DFT results

We ran r2SCAN on rhombohedral ordered CaCd1.5Zn0.5 (space group No. 166) and found that its enthalpy of formation is -0.31 eV atom⁻¹.